bare (001)-oriented monoclinic HfO2 surface, ordered monolayer of the carboxylic acid C11H5F17O2 (R-COOH → RCOO* + H*, R = 1H,1H,2H,2H-perfluorodecyl, H* on a surface anion), areal density 1.9 nm⁻², 1-molecule supercell
functional: rev-vdW-DF2
remark: this kind of calculation missed its lab check; such changes were mostly too negative; includes a rearrangement of the surface
ΔWF upon coating (vacuum-level offset, band bending not included): -0.26 eV

bare Au(111), ordered monolayer of the carboxylic acid C13H26O2 (R-COOH → RCOO* + ½ H2, R = dodecyl), 5.49 molecules per nm², 2 per cell
functional: optB88-vdW on rev-vdW-DF2 geometries
remark: this kind of calculation missed its lab check; such changes were mostly too negative; noisy by about 0.05 eV; without the herringbone reconstruction
coating-induced work function change: -0.96 eV

pristine (0001) face of the α polymorph of Al2O3, ordered monolayer of the sulfonic acid C12H26O3S (R-SO3H → RSO3* + H*, R = dodecyl, H* on a surface anion), areal density 5.11 nm⁻², 1-molecule supercell
functional: BEEF-vdW on rev-vdW-DF2 geometries
remark: this kind of calculation missed its lab check; such changes were mostly too negative
ΔWF upon coating (vacuum-level offset, band bending not included): -1.96 eV

bare Cu(111), ordered monolayer of the phosphonic acid C11H25O3P (R-PO(OH)2 → RPO3H* + ½ H2, R = undecyl), 5.21 molecules per nm², 2 per cell
functional: rev-vdW-DF2
remark: this kind of calculation missed its lab check; such changes were mostly too negative
coating-induced work function change: -1.08 eV